PBEsol gives the (1 1 4) face of SrAg2Au [I4/mmm, #139] (remark: perhaps lowered by a distortion) a specific surface energy of 0.47 J m-2.